DFT results

Within HSE06, Cd$_2$ZnSSe$_2$ [Cmc2$_1$, orthorhombic] is found to have a calculated bandgap of 1.96 eV.
Within HSE06, a (10$\bar{1}$0)-oriented surface of MnCoGe [P6$_3$/mmc, hexagonal] (7.0 Å film) is found to have a calculated bandgap of 0.00 eV.
Within HSEsol+SOC, a (1 0 0)-oriented surface of stannite Cu$_2$HgGeTe$_4$ (6.1 Å film) is found to have a calculated bandgap of 0.93 eV.
ordered Hf$_{0.5}$Zr$_{0.5}$InN$_2$ [Imma, orthorhombic] was studied in HSE06, where its calculated bandgap equals 0.00 eV.
A (0 0 1)-oriented surface of Na$_2$Li$_2$HfO$_4$ [C2/m, monoclinic] (6.1 Å film) was studied in vdW-DF2, where its calculated bandgap equals 3.12 eV.
In$_3$Ga$_3$NP$_4$As [P1, triclinic] was studied in PBEsol, where its calculated bandgap equals 0.28 eV.
NaIrS$_2$ [P$\bar{3}$m1, trigonal] was studied in HISS, where its calculated bandgap equals 2.88 eV.
A (1 0 0)-oriented surface of TiIn [Pmma, orthorhombic] (9.7 Å film) was studied in r2SCAN+SOC, where its calculated bandgap equals 0.00 eV.
A (0 1 0)-oriented surface of LiMgInO$_3$ [Imm2, orthorhombic] (4.3 Å film) was studied in HSEsol, where its calculated bandgap equals 3.47 eV.
A (11$\bar{2}$0)-oriented surface of ordered Cd$_{0.5}$Hg$_{0.5}$S$_{0.5}$Se$_{0.5}$ [P3m1, trigonal] (10.6 Å film) was studied in HSE06, where its calculated bandgap equals 1.80 eV.
Mg$_6$Pt$_5$Ag [P2/m, monoclinic] was studied in vdW-DF3-opt2, where its calculated bandgap equals 0.00 eV.
Within HSE03, NaSi$_6$ [Cmcm, orthorhombic] is found to have a calculated bandgap of 0.00 eV.